DFT results

## Pca2₁ ZrO2 with 3.12% Si on the cation sites, zero pressure, one Zr31SiO64 SQS
r2SCAN+rVV10 results
ρ: 5.954 g cm⁻³
effective phonon frequency of the polar modes: 299 cm-1

## cadmoselite (cadmium selenide), Ni_i defect
r2SCAN+rVV10 with HSE06 band edges results
remark: a lower state may be missing; spin-orbit coupling matters here, and is left out; less sure for a partly filled d or f shell; a charge may not be stable
(2+/+) CTL above the VBM: 0.19 eV
(2+/+) CTL below the CBM: 1.39 eV

## Al4CoLa [No. 51], structure optimized with r2SCAN, axes chosen so that a > c > b
r2SCAN + SOC + Boltzmann transport with a constant mean free path results
remark: the same calculation in r2SCAN missed its lab check; a component's sign depends on the scattering that is assumed
weak-field ordinary Hall coefficient at 295 K with the magnetic field along the a axis: -3.77 ×10⁻¹⁰ m³/C
low-field Hall coefficient R_0 for H ∥ b at T = 295 K: 3.90 ×10⁻¹⁰ m³/C
low-field ordinary R_H (295 K, H ∥ c): 8.67 ×10⁻¹⁰ m³/C
directional mean of the ordinary Hall coefficient for ω_cτ ≪ 1 at 295 K (R_H < 0 for electrons): 2.93 ×10⁻¹⁰ m³/C

## clean cobalt (0001) surface, reaction Hf(NMe2)4 → C8H23HfN4* + H* (by C-H scission; Hf(NMe2)4 = tetrakis(dimethylamido)hafnium) at a full inhibitor layer of 3-hexyne (bound by hexyne → C6H9* + ½ H2; 3.4 per nm²), less one molecule per cell,, surface cell area 1.47 nm²
r2SCAN+rVV10 results
QTAIM charge of the reacting Co atom at the transition state: 0.09 e
QTAIM charge of the reacting C atom at the transition state: 0.34 e
QTAIM charge of the reacting H atom at the transition state: -0.17 e